DFT results

Calculations on MoBO3 [R-3c] with r2SCAN yield an incompressibility of 197 GPa. With r2SCAN, we obtain for intermetallic Y4Zn3Ga [R-3m, No. 166] an incompressibility of 67 GPa. Calculations on the lithium barium indium telluride LiBa2InTe3 [P63mc, No. 186] with r2SCAN+rVV10 yield an incompressibility of 29 GPa. With r2SCAN+rVV10, we obtain for AlSiCN [Pmn21, No. 31] an incompressibility of 220 GPa. With r2SCAN, we obtain for the iron palladium arsenide FePdAs [P21/m, No. 11] an incompressibility of 128 GPa. With r2SCAN, we obtain for ZnAlSbTe [R3m] an incompressibility of 52 GPa. Calculations on Sr3BiN [P63/mmc] with r2SCAN+rVV10 yield an incompressibility of 42 GPa. With r2SCAN, we obtain for YPd2B2C [I4/mmm] an incompressibility of 183 GPa. With r2SCAN+rVV10, we obtain for the strontium yttrium oxide Sr7YO8 [Fm-3m, No. 225] an incompressibility of 105 GPa. Calculations on the indium niobium sulfide InNb3S6 [P6322, No. 182] with r2SCAN yield an incompressibility of 45 GPa. Calculations on the calcium bismuth oxide Ca2Bi2O7 [Imma, No. 74] with r2SCAN yield an incompressibility of 122 GPa. Calculations on intermetallic CsRbBi2 [P21/c, No. 14] with r2SCAN yield an incompressibility of 11 GPa. With r2SCAN, we obtain for γ-MoC an incompressibility of 364 GPa. With r2SCAN, we obtain for intermetallic TaNi2Zn [Fm-3m, No. 225] an incompressibility of 209 GPa. Calculations on Ca4Ir6O19 [I23] with r2SCAN yield an incompressibility of 93 GPa. Calculations on MoSi2-type ReSi2 with PBEsol yield an incompressibility of 239 GPa.